| formula | space group | case | functional | remark | result | experimental value |
|---|---|---|---|---|---|---|
| beta-Sn-type InSb | - | (100) surface, t_film = 8.7 Å | SevenNet-0 (machine-learned potential) | - | surface energy σ 0.22 J/m² | - |
| pyrochlore In2Mn2O7 | - | neutral Mn vacancy defect (Vac_Mn), 44-site supercell | PBEsol | - | total magnetization of the cell 17 μB; max. atomic spin moment ms 2.788 μB | - |
| tetragonal Fe2Co2PtNi | P4/mmm | (110) surface, t_film = 6.1 Å | PBEsol | - | vacuum work function 4.89 eV | - |
| monoclinic InAl2P3 | Cm | Hf substitutional on In (Hf_In) (site 2 of 2), substituted fraction x = 1/6 | r2SCAN | doubtful | total magnetization of the cell 1 μB; max. atomic spin moment ms 0.380 μB | - |
| monoclinic Ga3Al3AsP5 | Cm | - | PBEsol | doubtful | conduction-band effective mass 0.35 m₀ | - |
| monoclinic PbGeAs2 | Cm | nanosheet, number of layers: 1 | LDA | doubtful | electron affinity χ 4.39 eV | - |
| RhCo | R-3m | (10-10) surface, 5.3 Å film | PBE | - | net magnetization 1.36 μ_B/atom | - |
| Sn2Ge2Se7O | - | nanosheet | PBEsol | - | calculated band gap 0.00 eV | - |
| monoclinic CoNiGeSi | P21/m | (001) surface, t_film = 17.8 Å | PBE | - | mean density of states in a window of roughly ±0.2 eV centred on EF 0.566 states/eV per atom | - |
| tetragonal ordered Na0.5K0.5Cl | P4/mmm | - | PBE | - | volume 28.5 Å3/atom | - |
| orthorhombic ordered Hf0.5Zr0.5TaSi2 | Pmm2 | Nb substitutional on Ta (Nb_Ta) (site 1 of 2), biaxial ε∥ = +2% in (001) ∥ {10-10}_hex of the parent lattice, 25% Nb-doped | rev-vdW-DF2 | - | mean density of states in a window of roughly ±0.4 eV centred on EF 0.492 states/eV per atom | - |
| melonite (NiTe2) | - | - | PBE | - | ΔHf -0.19 eV atom⁻¹ | formation enthalpy = -21 kcal/mol (298 K) |
| tetragonal YRh2Si2 | I4/mmm | Co substitutional on Rh (Co_Rh), substituted fraction x = 1/10 | r2SCAN | - | substitution energy E_sub 1.15 eV | - |
| A15 Nb3Sn | Pm-3n | - | LDA | doubtful | mean density of states in a window of roughly ±0.4 eV centred on EF 1.066 states/eV per atom | - |
| monoclinic Ga2Al4As2PSb3 | Pm | Si substitutional on Ga (Si_Ga) (next to 1 As, 1 P and 2 Sb), substituted fraction x = 1/4 | PBEsol | - | a-axis lattice constant 7.235 Å; b 4.151 Å; unit-cell parameter c 10.10 Å; doped-site bond distance d_avg, averaged over the 4 nearest neighbours 2.484 Å; volume change per atom -0.103 % | - |
| tetragonal Cd3S2Se | I4/mmm | As substitutional on S (As_S), 25% As-doped | r2SCAN | - | mean density of states in a window of roughly ±0.4 eV centred on EF 0.292 states/eV per atom | - |